GGA-PBEsol predicts that a neutral Pt vacancy (10-fold site) in Pt5InBi (P4/mmm) (28-atom cell, from the pure elements) has a formation energy of 0.76 eV.
r2SCAN+SOC gives the (1 1 0) surface plane of orthorhombic Sc2Cu2Sn (Cmmm, #65) (11.8 Å thick film) an electron work function of 3.37 eV.
HSE12s predicts that a neutral Si-site vacancy (site 1 of 3) in tetragonal Ca2Cu4Si3P (P4mm, #99) (30-atom host supercell) has a mean density of states in a window of roughly ±0.4 eV centred on EF of 0.218 states/eV per atom.
GGA-PBEsol predicts that In substituting for Mg in Mg2Pt9Ag (P4/mmm) (1 in 8) has a substitution energy of 0.94 eV.
DD-r2SCANH predicts that Se replacing Cl in matlockite-type GdOCl (1 out of 8) has a computed max. energy gap near EF of 3.659 eV, a computed HOMO-LUMO energy gap ΔEHL of 2.093 eV, a net spin magnetization integrated over the cell of 57 μ_B and a highest spin moment of any atom of 6.955 μ_B.
GGA-PBEsol predicts that Cl replacing N in cubic MnN (Fm-3m, #225) (1 out of 16) (remark: not the ground state) has a lattice parameter along the a axis of 4.102 Å, an average distance from the impurity site to the 6 nearest atoms of 2.273 Å and a per-atom volume change ΔV/V0 of 4.728 %.
SevenNet-0 (machine-learned potential) predicts that the (10-11) surface plane of hexagonal Mg2Pd3Sn3 (P63/mcm, #193) (10.9 Å thick film) has an E_surf of 0.58 J/m2.
r²SCAN predicts that Au replacing Sn in rutile SnO2 (P42/mnm, #136) (x_Au = 25%) (remark: doubtful) has an average distance from the impurity site to the 6 nearest atoms of 2.080 Å and a per-atom volume change ΔV/V0 of 1.172 %.